Simulation summary

HfNbSe4 [P2/m], sheet, 2 layers | LDA | density of states within about 0.2 eV of the Fermi level: 0.422 states/eV per atom
tetragonal NbNiAl2 [I-4m2, #119], (100)-oriented surface, 3.8 Å thick film | PBE (remark: doubtful) | density of states within about 0.2 eV of the Fermi level: 0.625 states/eV per atom
B2 ScAg [Pm-3m] | revPBE | density of states within about 0.2 eV of the Fermi level: 0.817 states/eV per atom | mean Fermi velocity: 4.508 10⁵ m/s
CuSe2 [Pnnm], (010) surface, 6.1 Å film | PBEsol | density of states within about 0.2 eV of the Fermi level: 0.506 states/eV per atom
Al [Fm-3m] | vdW-DF-cx | density of states within about 0.2 eV of the Fermi level: 0.392 states/eV per atom | mean Fermi velocity: 15.01 10⁵ m/s
FeRh (iron rhodium), film, in (110) orientation,, about 10 Å thick, with aluminum in place of the outermost iron | PBE | density of states within about 0.2 eV of the Fermi level: 0.773 states/eV per atom | spin polarisation near the Fermi level: -46.96 % | largest spin moment on one atom: 3.205 μB
hexagonal iron germanide [P6/mmm, #191], (10-10)-oriented surface, 10.0 Å thick film | PBE | density of states within about 0.2 eV of the Fermi level: 0.643 states/eV per atom | spin polarisation near the Fermi level: -30.84 % | largest spin moment on one atom: 2.130 μB
monoclinic Hf2ZrSe4Te2 [C2/m, #12] | r2SCAN+rVV10 | density of states within about 0.2 eV of the Fermi level: 0.097 states/eV per atom
hexagonal close-packed yttrium, (11-20)-oriented surface, 5.4 Å thick film | PBEsol | density of states within about 0.2 eV of the Fermi level: 2.063 states/eV per atom
monoclinic NbWS4 [Cm, #8], 2D form, 2 monolayers | optB88-vdW | density of states within about 0.2 eV of the Fermi level: 0.442 states/eV per atom
L12 Fe3Ni [Pm-3m] | revPBE | density of states within about 0.2 eV of the Fermi level: 1.315 states/eV per atom | spin polarisation near the Fermi level: 9.26 % | largest spin moment on one atom: 1.989 μB
trirutile iron tellurate, (001)-oriented surface, 13.4 Å thick film | PBE (remark: not the ground state; doubtful) | density of states within about 0.2 eV of the Fermi level: 0.253 states/eV per atom | spin polarisation near the Fermi level: -40.17 %
orthorhombic RuCuAl2 [Cmme, #67], (110)-oriented surface, 6.4 Å thick film | r2SCAN | density of states within about 0.2 eV of the Fermi level: 0.462 states/eV per atom
monoclinic CuAu [C2/m, #12] | PBE | density of states within about 0.2 eV of the Fermi level: 0.306 states/eV per atom
AlB2-type titanium diboride [P6/mmm, #191], (11-20)-oriented surface, 9.1 Å thick film | PBEsol | density of states within about 0.2 eV of the Fermi level: 0.458 states/eV per atom
cubic MoCoSi [F-43m, #216], (110)-oriented surface, 3.9 Å thick film | PBE | density of states within about 0.2 eV of the Fermi level: 1.149 states/eV per atom | largest spin moment on one atom: 0.074 μB